First-principles data

1. Sc3Ru2PdGa3 (space group P-62m): DFT-r2SCAN reflectance at 450 nm 52 %, reflectance at 550 nm 51 %, reflectance at 633 nm 47 %, reflectance at 650 nm 48 %
2. LaSc5Ru6 (space group Immm): DFT-r2SCAN density of states at the Fermi level 0.50 per eV per atom
3. VCr5Si2 (space group P-4m2): DFT-r2SCAN bulk modulus B 172 GPa
4. BaBiSb (space group Cmcm): r2SCAN+rVV10 density of states at the Fermi level 0.26 per eV per atom
5. RbCu(CO3)2 (space group R-3): DFT-r2SCAN magnetic moment per atom 0.20 μ_B/atom
6. AcMnO2S (space group Cmcm): DFT-r2SCAN energy above the convex hull 11 meV atom⁻¹, cohesive energy 5.67 eV/atom, mass density 6.25 g cm⁻³, E_form (SOC) -2.587 eV/atom
7. Sc2PdPt2Zn (space group Ibam): DFT-r2SCAN EFG tensor eigenvalue V_zz for Sc -0.57 ×10²¹ V/m², Sc quadrupolar asymmetry parameter η_Q 0.92, magnitude of the Sc quadrupole coupling constant 3.03 MHz, highest Sc NQR frequency 0.590 MHz, EFG tensor eigenvalue V_zz for Pd -3.37 ×10²¹ V/m², Pd quadrupolar asymmetry parameter η_Q 0.20
8. KYP2Se6 (space group P212121): r2SCAN+rVV10 average Bader charge of K 0.85 e, average Bader charge of Y 1.96 e, average Bader charge of P 0.41 e, average Bader charge of Se -0.60 e
9. MgNbRu2 (space group Fm-3m): DFT-r2SCAN density of states at the Fermi level 0.68 per eV per atom
10. Cu3Mo4O12 (space group R-3): DFT-HSE06 calculated smallest direct band-gap energy E_g,dir 0.33 eV
11. Mg6Pd5Pt (space group Cmmm): DFT-r2SCAN CIELAB lightness L* 84, a* 0.00, b* (CIELAB color) 9, CIELAB chroma C* 9
12. Nb3Ga2 (space group P4/mbm): DFT-r2SCAN ε_2 at 3 eV excluding the intraband (Drude) term 18, ε_2 at 5 eV excluding the intraband (Drude) term 10